formula & symmetry & system & theory & result \\
\hline
Y2InGaC2O2 & P3m1, #156 & - & SevenNet-0+D3(BJ) (machine-learned potential) & G_VRH 45.51 GPa; VRH Young's modulus 124.1 GPa; single-crystal elastic constant C11 251.3 GPa; single-crystal elastic constant C12 119.9 GPa; single-crystal elastic constant C13 109.1 GPa; single-crystal elastic constant C33 194.2 GPa \\
Fe4N3 & I4/mmm, #139 & AFM, alternating (100) planes & DFT (PBEsol) & ρ 7.404 g/cm3; average nearest-neighbor distance 1.939 angstrom \\
Hf5Si3 & P63/mcm, #193 & at the lattice parameters of Ti5Si3 & r2SCAN meta-GGA & average nearest-neighbor distance 2.568 angstrom; average distance from the Hf site to the atoms in its nearest-neighbour shell 2.890 angstrom \\
KBrI6 & R-3m, #166 & - & HSE06 hybrid DFT & E_onset (α = 10 μm⁻¹) 2.315 eV; power reflection coefficient at 589 nm 27.66 %; real part of the complex refractive index at 589 nm 3.217; real part of the complex refractive index at 193 nm 2.073; absorption index k at 193 nm 0.203 \\
CoPt2 & Immm, #71 & udud magnetic order & vdW-DF2 & average DOS within approximately ±0.4 eV of the Fermi level 1.473 states/eV per atom; largest single-site spin moment (m_max) 1.922 Bohr magnetons; ΔE with respect to the parallel-spin start 54.59 meV per Co atom \\
NbTaGe & P4/nmm, #129 & - & vdW-DF2 & computed bandgap energy 0.00 eV \\
Mn4Co3Ni & P4/mmm, #123 & - & r2SCAN meta-GGA & single-crystal elastic constant C13 137.5 GPa; single-crystal elastic constant C33 302.1 GPa; single-crystal elastic constant C44 132.1 GPa; largest single-site spin moment (m_max) 3.471 Bohr magnetons; element-resolved orbital moment for the most magnetic element 0.007 Bohr magnetons; Voigt-Reuss-Hill Poisson ratio ν_VRH 0.262 \\
LaCu3Sb2 & P-3m1, #164 & - & LAK & average DOS within approximately ±0.2 eV of the Fermi level 0.097 states/eV per atom \\
La2Y3LuO9 & P3m1 & -3.6% uniaxial strain along [0001], other dimensions held & HSE06@PBE & computed bandgap energy 5.63 eV \\
Mg3ZnPb2S4Se2 & P1, #1 & under biaxial strain of +1.5% in the (001) plane, other dimensions fixed & TPSSh & computed minimum vertical band gap 2.784 eV \\
Ni4SnSiO8 & F-43m, #216 & parallel spin configuration & r2SCAN meta-GGA & atomic volume 10.2 A^3/atom \\
Mg3La4Ge & P4/mmm, #123 & - & HSE06 hybrid DFT & average DOS within approximately ±0.2 eV of the Fermi level 0.650 states/eV per atom \\